Computed values

α-Al₂O₃ in R3̄c, No. 167, Al-site Mo, charge +2, spin 1/2, about C1 symmetry, nucleus: O with 3 Al at 1.89 to 2.05 Å and 1 Mo at 1.93 Å, 1.93 Å from the atom with the most spin
functional: DD-PBE0 on HSE06 geometries
isotropic ¹⁷O hyperfine coupling a: -3.20 MHz
axial ¹⁷O hyperfine coupling b (A∥ = a + 2b): -11.3 MHz
quadrupole coupling eQVzz/h of ¹⁷O: 3.13 MHz
net spin on the atom (in its Voronoi cell): 0.068 electrons

SiHF₂* on Si-terminated ZrSi₂(021) (c < a < b)
functional: rev-vdW-DF2
net Bader charge on the adsorbate: -0.44 e
work function change on adsorption (one adsorbate per 0.92 nm²): 0.23 eV
highest harmonic wavenumber of the adsorbate: 1769 cm-1